Simulation summary

When adsorbed C$_{2}$H$_{4}$ on θ-CuAl$_{2}$(101) with mixed Al/Cu termination is calculated with rev-vdW-DF2 (remark: this method missed its lab check on binding energies), the G$_{ads}$ (harmonic), 10 Pa, 200 °C is 0.68 eV, the G$_{ads}$ (harmonic), 10 Pa, 300 °C is 0.92 eV and the G$_{ads}$ (harmonic), 10 Pa, 400 °C is 1.16 eV.